DFT results

Sc3Cu2Al (P4/mmm) by vdW-DF3-opt2 (remark: doubtful: it includes the strain energy of another functional's geometry) → formation energy -0.37 eV/atom
Sr3TaN3 (Cmcm) by BLYP (remark: doubtful: it includes the strain energy of another functional's geometry) → formation energy -1.34 eV/atom
PtLi$_2$O$_3$ (C2/m) by GGA-PBEsol → formation energy -1.40 eV/atom
TiZr$_2$HfS$_2$O$_6$ (C2) by GGA-PBEsol → formation energy -2.70 eV/atom
Zn2Cr3AlSe8 (R-3m) by MACE-MPA-0 (machine-learned potential) → formation energy -0.65 eV/atom
Ti₂ZrHfTe₆ (Pm) by GGA-PBEsol → formation energy -0.81 eV/atom
SnY$_5$Se$_4$ (I4/m) by SevenNet-0 (machine-learned potential) → formation energy -1.59 eV/atom
Zn$_3$HgSTe$_3$ (P3m1) by SevenNet-0 (machine-learned potential) → formation energy -0.43 eV/atom
Hg$_2$Ag$_4$SiGeSe$_4$Te$_4$ (C2) by r²SCAN → formation energy -0.20 eV/atom
SbAs$_3$Se$_8$ (Cm) by rev-vdW-DF2 → formation energy -0.11 eV/atom
Ge$_6$SnTe$_8$ (R$\bar{3}$) by rev-vdW-DF2 → formation energy -0.03 eV/atom
Pd$_3$RuGe$_4$ (Pm) by optPBE-vdW → formation energy -0.35 eV/atom
Cs$_3$Cl$_2$Br (P$\bar{3}$m1) by LDA (remark: doubtful: it includes the strain energy of another functional's geometry) → formation energy -2.08 eV/atom
Pt$_2$CoW (Cmcm) by r²SCAN → formation energy -0.15 eV/atom
Al$_2$In$_2$SrBaTe$_8$ (P422) by PET-MAD-S 1.6+D3(BJ) (machine-learned potential) → formation energy -1.01 eV/atom
NaTi2TaO6 (R-3) by N12 → formation energy -2.60 eV/atom
Co$_{16}$RuFe$_3$Zr$_4$ (P$\bar{4}$3m) by SOGGA11 (remark: doubtful: it includes the strain energy of another functional's geometry) → formation energy -0.18 eV/atom
Ga$_3$Ni$_4$Mg (R$\bar{3}$m) by GGA-PBEsol → formation energy -0.40 eV/atom
Pb$_3$Mg$_4$Ba$_4$Ge (I4mm) by GGA-PBEsol → formation energy -0.54 eV/atom
Pt$_2$NbTaSi$_2$ (Pmn2$_1$) by OFR2 (remark: doubtful: it includes the strain energy of another functional's geometry) → formation energy -0.75 eV/atom
Ce$_2$SO$_3$ (Pn$\bar{3}$m) by SevenNet-0 (machine-learned potential) → formation energy -2.71 eV/atom
Sc$_6$N$_5$ (C2/m) by GGA-PBEsol → formation energy -1.93 eV/atom
ZnCrZr$_2$ (P4/mmm) by GGA-PBEsol → formation energy -0.05 eV/atom
ZnAgPSO$_3$ (P1) by r²SCAN → formation energy -1.44 eV/atom